Within PBEsol+D3, a neutral vacancy on the Sb sublattice (next to 1 Al and 3 In) in triclinic In3AlAs2Sb2 (P1, no. 1) (calculated in a cell of 32 atoms) (remark: doubtful: the moment doesn't fit the electron count, so bands are partly filled on this k-mesh) is found to have a net spin magnetic moment per cell of 0.505 μB and a largest single-site spin moment (m_max) of 0.168 μB.

Within DFT-LDA, neutral O at an interstitial site in cubic carbon (Fd-3m, no. 227) (pure-element reservoirs, 54-atom supercell) (remark: doubtful: it includes the strain energy of another functional's geometry) is found to have an E_form of 6.81 eV.

The (100) surface of orthorhombic Au2GeSb (Pmmn, no. 59) (thickness t = 12.5 Å) was studied in MGGAC, where its N(E) within ~0.2 eV of E_F equals 0.403 states/eV per atom.

The (001) surface of monoclinic YMoN3 (C2/c, no. 15) (thickness t = 8.6 Å) was studied in HSE, where its calculated band gap equals 2.31 eV.

Zn substituting for Co in CoPt3 (I4/mmm) (1 in 8) was studied in HSE (remark: doubtful: the run may have ended in a false, metastable or unconverged electronic or spin state), where its energy of substitution equals -0.18 eV.

Cr at the Cd position in B1 cadmium selenide (1/27 substitution) was studied in AK13 (remark: doubtful: the moment doesn't fit the electron count, so bands are partly filled on this k-mesh), where its calculated largest eigenvalue gap in the neighborhood of the Fermi level equals 0.362 eV and its calculated energy gap between occupied and unoccupied states equals 0.000 eV. When undoped CdSe (phase not stated) is measured, the band gap is 1.74 eV (direct, approximate).

Within r²SCAN+SOC, the (110) surface of RhPt5Pd4 (P4/mmm) (3.9 Å film) is found to have an E_vac − E_F of 5.43 eV.

Within DFT-LDA, a neutral Se-on-S antisite (site 2 of 4) in MgZn3S2Se2 (P3m1) (64-atom cell, from the pure elements) (remark: doubtful: it includes the strain energy of another functional's geometry) is found to have an E_form of 0.47 eV.

Within PET-OMat-S (machine-learned potential), monoclinic InAl4As3Sb2 (C2, no. 5) is found to have a θ_D^el of 300.7 K.

Within GGA-PBEsol, the (101) surface of TlSe-type thallium monosulfide (thickness t = 10.2 Å) is found to have an ionization potential (IP) of 4.84 eV.

Within PBE0, cubic In2MnZnF6 (Fm-3m, no. 225) is found to have a calculated largest eigenvalue gap in the neighborhood of the Fermi level of 4.415 eV, a calculated energy gap between occupied and unoccupied states of 4.415 eV and a largest single-site spin moment (m_max) of 4.465 μB.

Within r²SCAN, monoclinic LaY2Ga3N6 (C2, no. 5) is found to have a cell volume per atom of 14.3 Å³ per atom.

orthorhombic Ru2Co2NiRh (Pmm2, no. 25) was studied in r²SCAN, where its N(E) within ~0.4 eV of E_F equals 1.083 states/eV per atom, its spin polarization around the Fermi energy equals -30.69 % and its largest single-site spin moment (m_max) equals 1.968 μB.

A neutral In-on-Rh antisite in RhAg2In (P4/mmm) (32-atom cell, from the pure elements) was studied in mBEEF (remark: doubtful: it includes the strain energy of another functional's geometry), where its E_form equals 1.30 eV.

Within MS0, a neutral vacancy on the Ru sublattice (next to 3 Pd, 2 Pt, 3 Ru and 5 Si) in monoclinic Ru3PtPd2Si3 (Pm, no. 6) (pure-element reservoirs, 36-atom supercell) (remark: doubtful: it includes the strain energy of another functional's geometry) is found to have an E_form of 0.70 eV.

Within r²SCAN, Ga at the In position in cubic Pd7In (Fm-3m, no. 225) (1/4 substitution) is found to have an energy of substitution of 0.04 eV.

The (001) surface of monoclinic ZnSb2 (P2_1/c, no. 14) (thickness t = 4.3 Å) was studied in r²SCAN, where its specific surface energy equals 0.45 J m-2.

Within r²SCAN, a thin film exposing the (100) face of FeRh2Ge (~8 Å thick, indexed on the ordered crystal's axes) is found to have an E_vac − E_F of 4.57 eV.

Neutral antisite Al on the In sublattice in trigonal InAlN2 (P3m1, no. 156) (calculated in a cell of 36 atoms) was studied in HSE, where its calculated largest eigenvalue gap in the neighborhood of the Fermi level equals 2.266 eV and its calculated energy gap between occupied and unoccupied states equals 2.266 eV. When Al0.5In0.5N (alloy, wurtzite, P63mc) is measured, the optical gap is 2.56 eV (film, sputtered on sapphire, degenerate n-type 10^20-10^21 cm-3, Burstein-Moss shifted).

Pt at the Pd position (site 1 of 2) in tetragonal MgPd2Cu (I4/mmm, no. 139) (1/16 substitution) was studied in GGA-PBEsol, where its energy of substitution equals -0.12 eV.

The (100) surface of tetragonal Heusler FeRh2Sn (thickness t = 8.2 Å) was studied in HSE03, where its E_vac − E_F equals 4.35 eV.

Within r²SCAN, tetragonal Sr2PdNi3Sn4 (P-4m2, no. 115) is found to have a N(E) within ~0.4 eV of E_F of 0.579 states/eV per atom.

Within HSE, tetragonal HfTiGe (I4/mmm, no. 139) is found to have a calculated band gap of 0.00 eV.

The (10-10) surface of trigonal Au3CuIn2Sn6 (P-3m1, no. 164) (thickness t = 11.4 Å) was studied in HSE, where its calculated band gap equals 0.00 eV.

Within GGA-PBEsol, the (100) surface of orthorhombic HgZn4S3Se2 (Imm2, no. 44) (thickness t = 5.9 Å) is found to have a CBM depth below vacuum of 4.06 eV.

The (110) surface of tetragonal zinc cyanamide (I-42d, no. 122) (thickness t = 6.2 Å) was studied in EV93 (remark: doubtful: the cells may differ in a second way, such as a distortion that only some of them made, so their differences needn't come from the stated change), where its calculated smallest direct gap equals 4.112 eV.

Neutral H at an interstitial site in tetragonal Ba2Au4GaGe3 (P-4m2, no. 115) (pure-element reservoirs, 30-atom supercell) was studied in r²SCAN+SOC (remark: doubtful: it includes the strain energy of another functional's geometry), where its E_form equals 0.18 eV.

Within r²SCAN, TiAgAl3 (R3m) is found to have a N(E) within ~0.4 eV of E_F of 0.530 states/eV per atom.

Neutral O at an interstitial site in rhombohedral CaMg3Bi3 (R-3, no. 148) (pure-element reservoirs, 28-atom supercell) was studied in r²SCAN (remark: doubtful: it includes the strain energy of another functional's geometry), where its E_form equals -3.84 eV.

InGa5Al2N2P6 (Cm) was studied in PET-OMAD-S (machine-learned potential), where its heat of formation equals -0.27 eV atom⁻¹.

Within r²SCAN+rVV10, the (001) surface of CrRu3 (Pmmn) (13.8 Å film) is found to have a calculated band gap of 0.00 eV.

monoclinic Ca4PdIn (C2/c, no. 15) was studied in r²SCAN+SOC, where its N(E) within ~0.4 eV of E_F equals 0.619 states/eV per atom.